According to r2SCAN meta-GGA, Ba2CuGa3 in Pmm2, no. 25 has a states at the Fermi level per eV per atom of its element (Ba 5d) of 0.45, a states at the Fermi level per eV per atom of its element (Cu 3d) of 0.090, a states at the Fermi level per eV per atom of its element (Ga 4s) of 0.032 and a states at the Fermi level per eV per atom of its element (Ga 4p) of 0.56.
At the r2SCAN+SOC level, CeHgBr6 in P-31m, no. 162 shows a valence spin splitting of 0.00 meV, a valence spin splitting coefficient α of 0.00 eV Å, a conduction spin splitting of 0.00 meV and a conduction spin splitting coefficient α of 0.00 eV Å.
At the r2SCAN meta-GGA level, Rb4B9S9 in P-1 shows a hole mass (at 11° from [10−1]) of 3.7 m_e and a hole mass (at 24° from [110]) of 8.5 m_e.
At the r2SCAN meta-GGA level, YIr2Si4 in Pnma shows a field gradient Vzz (Y) of 4.51 ×10²¹ V/m² and a field gradient's asymmetry (Y) of 0.06.